When Sc4V2O9 (P-3c1, trigonal) is calculated with r2SCANh (remark: the magnetic order is undecided), the total magnetic moment per atom is 0.27 μ_B/atom.
We ran r²SCAN on La2Co3RuGe4 (P-4m2, tetragonal) and found that its total magnetic moment per atom is 0.00 μ_B/atom.
When Sc3GeSe2 (Immm) is calculated with r²SCAN, the total magnetic moment per atom is 0.00 μ_B/atom.
We ran r²SCAN on NiAuSn (Pnma) and found that its total magnetic moment per atom is 0.00 μ_B/atom.
We ran r²SCAN on GaAlN2 (Pmc21, orthorhombic) and found that its total magnetic moment per atom is 0.00 μ_B/atom.
When L12 UIn3 is calculated with r²SCAN, the total magnetic moment per atom is 0.00 μ_B/atom.
We ran r²SCAN on FeGaAl (I4mm, tetragonal) and found that its total magnetic moment per atom is 0.00 μ_B/atom.
When Fe6Si2B (P-62m, hexagonal) is calculated with r²SCAN, the total magnetic moment per atom is 1.48 μ_B/atom.
When K2LiInAs2 (Cmce, orthorhombic) is calculated with r2SCAN+rVV10, the total magnetic moment per atom is 0.00 μ_B/atom.
We ran r²SCAN on fluorite-type strontium chloride and found that its total magnetic moment per atom is 0.00 μ_B/atom.
When Zr4Co2In5 (P2/m) is calculated with r²SCAN, the total magnetic moment per atom is 0.00 μ_B/atom.
When Pd7Ga (Fm-3m, cubic) is calculated with r²SCAN, the total magnetic moment per atom is 0.00 μ_B/atom.